crystal	symmetry	method	energy of formation [eV per atom]
BiGa2S4	P4/nnc, no. 126	r2SCANh	-0.7
HoFeB	P4/nmm, no. 129	r2SCAN+rVV10	-0.3